Computed values

| Crystal | Case | Theory | Remark | Shortest bond from adsorbate C to surface Mo [Å] | Shortest bond from adsorbate H to surface Mo [Å] | Longest C-H bond length within the adsorbate [Å] | C-C bond length within the adsorbate [Å] |
|---|---|---|---|---|---|---|---|
| C2H5 on Mo(110) with 4.5 preadsorbed N(CH3)2 per nm² | surface cell area 1.12 nm² | rev-vdW-DF2 | the layer rearranges into a higher form than its reference, and a lower one may exist | 2.23 | 2.11 | 1.15 | 1.52 |